First-principles data

SiSe2 (P-3m1) by evGW0@r2SCAN → calculated band gap E_g 1.29 eV [lab value: SiSe2 (phase not stated): band gap = 2.4 eV]
Fe5Cd (Cmmm), on the lattice of Fe5Zn by DFT (PBEsol) → average nearest-neighbor distance 2.380 Å, mean bond length between the Cd site and its 14 nearest neighbours 2.636 Å
monoclinic CdSnSTe (#8) by DFT (PBEsol) → ΔH_f -0.35 eV per atom
orthorhombic La4MnPdN4 (#65) by SevenNet-0 (machine-learned potential) (remark: without LO-TO splitting) → top zone-centre optical mode 481 cm⁻¹